With r2SCAN+rVV10, we obtain for the reaction In-O + H2O → In-OH + H-O of one molecule with one In-O bond in InGaZnO4 with an amorphous structure (one In–O bond (2.13 Å, chosen for a low saddle-point energy), In under attack 5-fold coordinated by O, leaving O shared by 1 Ga and 2 In at 94° and 120° to the bond) (remark: barely checked against measurements; a learned potential made the glass; probably about 0.2 eV too low, to judge by coupled cluster on molecules; the search is unsure in glasses with a metal; the attacked bond doesn't fully break) a ΔE‡ (relative to the separated gas molecule and glass) of -0.02 eV.